First-principles data

DFT (r2SCAN) run on Ga-Zn-O in the amorphous phase (Ga:Zn at. ratio 2:1), Zn atom (bonded to 4 O; 2.60 Å from the defect) at interstitial H (charge +1; as a hydroxyl; nearest metals Ga at 2.3 Å, Ga at 2.4 Å, Ga at 2.6 Å, Zn at 2.6 Å and Zn at 3.0 Å) (remark: such values missed their lab check; a learned potential made the glass) finished: quadrupole coupling C_Q of ⁶⁷Zn = 25.4 MHz, field-gradient asymmetry η = 0.24